Computed values

According to rSCAN, Sr4Te3O in Pm-3m (remark: doubtful: it includes the strain energy of another functional's geometry) has a SrO–SrTe mixing energy (Fm-3m endmembers as reference) of 382.8 meV/atom. At the LDA level, O3 Sr4 Te1 in Pm-3m (remark: doubtful: the cell and its end members may not have kept one structure) shows a SrO–SrTe mixing energy (Fm-3m endmembers as reference) of 634.3 meV/atom.